Calculations on KCu₂ScB₂S₆ (space group No. 147) with HSE06 yield a calculated VBM–CBM gap of 2.77 eV.
With HSE06, we obtain for Y₂S₃ (yttrium sulfide) (space group No. 12) a calculated VBM–CBM gap of 2.22 eV. Experiment gives Y2S3 (monoclinic, P21/m) a band gap of 2.58 eV.
With HSE06, we obtain for PbAl₆P₆Te₂S₂₄ (space group No. 1) a calculated VBM–CBM gap of 1.38 eV.
Calculations on Fr2ZrO3 (space group Cmce) with PBEsol yield a calculated VBM–CBM gap of 3.01 eV.
With HSE06, we obtain for Cu₂HgSiS₄ (space group No. 121) a calculated VBM–CBM gap of 1.65 eV.
With HSE06, we obtain for KLaW₂O₈ (potassium lanthanum tungstate) (space group No. 82) a calculated VBM–CBM gap of 5.63 eV.
With HSE06, we obtain for Sb₈O₈BrCl₃F₄ (space group No. 6) a calculated VBM–CBM gap of 2.91 eV.
Calculations on AgAuGa₂S₄ (space group No. 55) with r2SCANh yield a calculated VBM–CBM gap of 2.08 eV.
Calculations on ZnN₂O₂F₄ (space group No. 12) with HSE06+D3 yield a calculated VBM–CBM gap of 3.27 eV.
With HSE06, we obtain for AlSiO₂N (space group No. 29) a calculated VBM–CBM gap of 4.63 eV.
Calculations on Ba₃Hf₄Ta₄O₂₁ (space group No. 63) with r2SCAN yield a calculated VBM–CBM gap of 3.67 eV.
With evGW0, we obtain for CdTe (space group R3m) a calculated VBM–CBM gap of 1.97 eV. When CdTe (F-43m) is measured, the band gap is 1.5 eV (bulk).
With HSE06, we obtain for Ba3Al8SnTe16 (space group C2) a calculated VBM–CBM gap of 2.36 eV.
Calculations on cotunnite hafnium oxide (space group No. 62) with r2SCAN yield a calculated VBM–CBM gap of 3.97 eV. Experimentally, HfO2 (phase not stated) has a band gap of 5.5 eV (bulk).
With r2SCAN0, we obtain for CsScHf₇O₁₆ (space group No. 1) a calculated VBM–CBM gap of 7.36 eV.
Calculations on ordered ZnSe₀.₂S₀.₈ (space group No. 82) with G0W0 with spin-orbit coupling yield a calculated VBM–CBM gap of 3.39 eV.
With HSE06, we obtain for β-cadmium tellurite a calculated VBM–CBM gap of 3.83 eV. When CdTeO3 (phase not stated) is measured, the band gap is 3.9 eV (direct).
With r2SCAN+rVV10, we obtain for ScOI (space group C2/m) a calculated VBM–CBM gap of 2.31 eV.
With HSEsol, we obtain for AuSi₂As₂P (space group No. 36) a calculated VBM–CBM gap of 1.05 eV.
Calculations on MgAu2HfS4 (space group P2/m) with HSE06 yield a calculated VBM–CBM gap of 1.55 eV.
Calculations on Hf₂Co₃InSn (space group No. 160) with HSE06 yield a calculated VBM–CBM gap of 0.00 eV.
Calculations on AlC₂P (space group No. 122) (start: r²SCAN) with GW (G0W0@r2SCAN) yield a calculated VBM–CBM gap of 2.43 eV.
Calculations on AlSi3O2N4H (space group Amm2) with HSE06 yield a calculated VBM–CBM gap of 5.77 eV.
With r2SCAN, we obtain for WMn₃B₄ (space group No. 38) a calculated VBM–CBM gap of 0.00 eV.
With r2SCAN+rVV10, we obtain for Ti₃Ag (space group No. 221) a calculated VBM–CBM gap of 0.00 eV.
Calculations on CdMnS₂ (space group No. 156) with HSE06 yield a calculated VBM–CBM gap of 2.73 eV. As measured, Mn0.5Cd0.5S (alloy) has an optical gap of 2.24 eV (powder, direct-gap plot, (αhν)^2, diffuse reflectance Tauc plot).
With r2SCAN, we obtain for Cs₂Cr₃Hf₄Si₃O₂₄ (space group No. 5) a calculated VBM–CBM gap of 1.69 eV.
With TASK, we obtain for In2O (space group P-3m1) a calculated VBM–CBM gap of 0.00 eV.
With HSE06, we obtain for GaAlN2 (space group I-42d) a calculated VBM–CBM gap of 4.27 eV.
Calculations on Hf₄Ru₇As₆ (space group No. 229) with PBEsol yield a calculated VBM–CBM gap of 0.00 eV.
With r2SCAN+rVV10, we obtain for Zn₂Ru₅Te₁₂ (space group No. 31) a calculated VBM–CBM gap of 0.44 eV.
Calculations on TiVO₃ (space group No. 148) with r2SCAN yield a calculated VBM–CBM gap of 0.62 eV.